With SevenNet-0 (machine-learned potential), we obtain for trigonal zinc hexafluorogermanate (ZnGeF₆) (No. 163) (remark: without LO-TO splitting) a highest zone-center phonon of 640 cm⁻¹. With LDA, we obtain for ZnAl2Se4 (R-3m) a hole mass (harmonic mean over directions) of 0.627 m_e. Calculations on orthorhombic Br₅ClZr₂ (No. 38) with rVV10 yield a lowest optical phonon at the zone centre (negative if imaginary) of 53.08 cm⁻¹. With GGA-PBEsol, we obtain for tetragonal Ag₅SbSn (No. 123) a volume of 20.1 Å³ per atom.